1. a Si vacancy near the interface of pseudomorphic Si0.75Ge0.25 on Si(001), 7.5 Å into the Si from interface 1, at a site bonded to 4 Si: DFT-HSE06 (remark: one site in one model; this method missed its lab check) vertical level above valence band of Si0.75Ge0.25 (charge 0 to -1) 0.70 eV, relaxation energy after the vertical transition (charge 0 to -1) 0.23 eV, vertical level above valence band of Si0.75Ge0.25 (charge -1 to 0) 0.33 eV, relaxation energy after the vertical transition (charge -1 to 0) 0.15 eV, mass-weighted displacement ΔQ between the charge states (0/-1) 3.5 amu^½ Å
2. near-interfacial germanium vacancy in a SiO2/Si0.75Ge0.25 heterostructure ((001) orientation, Si0.75Ge0.25 strained to match Si), z = 7.7 Å into Si0.75Ge0.25, with z = 0 at interface 1, site surrounded by 1 Ge and 3 Si nearest neighbours: DFT-HSE06 (remark: one site in one model; one charge is only metastable; this method missed its lab check) vertical level above valence band of Si0.75Ge0.25 (charge +1 to 0) 0.15 eV, relaxation energy after the vertical transition (charge +1 to 0) 0.16 eV, vertical level above valence band of Si0.75Ge0.25 (charge 0 to +1) -0.38 eV, relaxation energy after the vertical transition (charge 0 to +1) 0.37 eV, mass-weighted displacement ΔQ between the charge states (+1/0) 7.1 amu^½ Å